* zinc-blende beryllium telluride, uniaxial strain ∥ [001]: +1%, transverse dimensions constant: PBEsol energy relative to the unstrained cell 0.653 meV/atom, uniaxial stress, positive in tension 0.987 GPa
* Mg3BN3 (space group P63/mmc), -0.5% biaxial strain in the (11-20) plane: r²SCAN energy relative to the unstrained cell 0.433 meV/atom, mean in-plane stress, positive in tension -1.006 GPa
* GaAlN<sub>2</sub> (space group P4/nmm), (001) biaxial strain, ε<sub>∥</sub> = +1.6%, ε<sub>⊥</sub> = 0: LDA energy relative to the unstrained cell 7.869 meV/atom, mean in-plane stress, positive in tension 8.497 GPa
* Cu2ZnSiS4 (space group Pc), +2.4% biaxial strain in the (100) plane, other dimensions held: PBEsol energy relative to the unstrained cell 12.00 meV/atom, mean in-plane stress, positive in tension 4.326 GPa
* ordered K$_{0.5}$Rb$_{1.5}$PdH$_{2}$ (space group Amm2), uniaxial [010] strain of -0.8%: PBEsol energy relative to the unstrained cell 0.158 meV/atom, uniaxial stress, positive in tension -0.289 GPa
* Mg<sub>2</sub>PbS<sub>3</sub> (space group P-3m1), under biaxial strain of -1% in the (0001) plane: PBEsol+D3(BJ) energy relative to the unstrained cell 1.648 meV/atom, mean in-plane stress, positive in tension -1.309 GPa
* Cu2Al2SeSTe2 (space group C2), +1.5% uniaxial strain along [010]: r²SCAN energy relative to the unstrained cell 0.812 meV/atom, uniaxial stress, positive in tension 0.749 GPa
* AlN (space group F-43m), -1.5% uniaxial strain along [111], other dimensions held: LDA energy relative to the unstrained cell 3.358 meV/atom, uniaxial stress, positive in tension -7.152 GPa
* NaCaLaBr<sub>6</sub> (space group P3), (11-20) biaxial strain, ε<sub>∥</sub> = -2.25%, ε<sub>⊥</sub> = 0: r²SCAN energy relative to the unstrained cell 7.562 meV/atom, mean in-plane stress, positive in tension -2.013 GPa
* Sr<sub>3</sub>PbSe<sub>4</sub> (space group P4/mmm), under biaxial strain of -0.5% in the (001) plane: SevenNet-0+D3(BJ) (machine-learned potential) energy relative to the unstrained cell 0.519 meV/atom, mean in-plane stress, positive in tension -0.571 GPa
* TaIrSi (space group F-43m), -4.5% uniaxial strain parallel to [111]: BEEF-vdW energy relative to the unstrained cell 31.75 meV/atom, uniaxial stress, positive in tension -12.85 GPa
* K2HgSiSe4 (space group I-42m), -1.2% uniaxial strain along [001]: r²SCAN energy relative to the unstrained cell 0.912 meV/atom, uniaxial stress, positive in tension -0.880 GPa